First-principles data

We ran MACE-MPA-0 (machine-learned potential) on monoclinic Ta₂Se₅ (C2/m) (remark: doubtful: it includes the strain energy of another functional's geometry) and found that its ΔHf is -0.60 eV/atom.

When the neutral point defect V_F in hexagonal H₄NF (36-atom cell, chemical potentials of the pure elements) is calculated with PBE, the defect formation energy is 5.97 eV.

When monoclinic Mo₄GaSe₄S₄ (Cm) is calculated with PBEsol, the a-axis lattice constant is 11.94 Å, the unit-cell edge length b is 7.017 Å and the c is 6.928 Å.

When the neutral point defect V_Ge (site 3 of 3) in hexagonal ordered Ge₀.₇₅Si₀.₂₅ (P6̄m2) (Ge-rich limit, 32-atom supercell) is calculated with PET-OMat-S (machine-learned potential), the defect formation energy is 2.42 eV.